Calculated properties

Q: What does LAK on r²SCAN geometries give for an O atom (neighbours Ga at 1.82 Å (which has 4 O), Ga at 1.82 Å (3 O), In at 2.16 Å (6 O); 3.1 Å from the defect) at an O vacancy with one H 2.3 Å away (charge 0; as H on metal; the missing O was bonded to 1 Ga and 2 Zn; the metals nearest to the vacant site are Ga at 1.6 Å, Zn at 2.0 Å, Zn at 2.7 Å, Ga at 3.0 Å and Ga at 3.7 Å) in low-density non-crystalline InGaZnO4 (mass density 5.53 g/cm³) (remark: not checked against measurements; a learned potential made the glass; the structure isn't a minimum in HSE06; it may ionize in a larger cell; this form is never the stable one in HSE06)?
A: The isotropic ¹⁷O hyperfine coupling is -51.2 MHz, the principal ¹⁷O hyperfine value (smallest in size) is -43.8 MHz, the principal ¹⁷O hyperfine value (middle in size) is -43.9 MHz and the principal ¹⁷O hyperfine value (largest in size) is -66.0 MHz.

Q: What does G0W0@ωB97X-D3(BJ)//ωB97X-D3(BJ) give for gaseous SiMe3(NH2) (name: aminotrimethylsilane)?
A: The binding energy of occupied level 7 (counted from the highest, with levels of like energy grouped) is 14.3 eV, the binding energy of occupied level 8 (counted from the highest, with levels of like energy grouped) is 14.6 eV, the binding energy of occupied level 9 (counted from the highest, with levels of like energy grouped) is 16.5 eV and the binding energy of occupied level 10 (counted from the highest, with levels of like energy grouped) is 16.5 eV.

Task: estimate the r²SCAN result for polar orthorhombic (Pca21) HfO2 with La on 6.25% of the cation sites, compensating vacancies on 1.56% of the O sites and uncompensated vacancies on 3.12% of the O sites (stress-free, one quasi-random Hf30La2O61 cell, uniform polarization reversal through the tetragonal structure) (remark: not checked against measurements; an electronic state is unsure; the tetragonal structure is distorted).
Answer: energy of the reversed state relative to the start, with the dopants left in place 62.4 meV per formula unit and spontaneous polarization (half the charge switched along c) 42.1 μC/cm²

Task: estimate the HSE06+D3(BJ) result for the H-decorated V_S near the interface between amorphous HfO2 and monolayer WS2 (at a depth of 1.5 Å in single-layer WS2 from interface 1) (remark: one site in one model).
Answer: net spin moment (charge state -2) 1 μB, length of the H atom's shortest bond, to W (charge state -2) 1.825 Å, intrinsic atomic orbital (IAO) charge of the H atom (charge state -2) -0.16 e and largest Hirshfeld spin of one atom, on W (charge state -2) 0.51 μB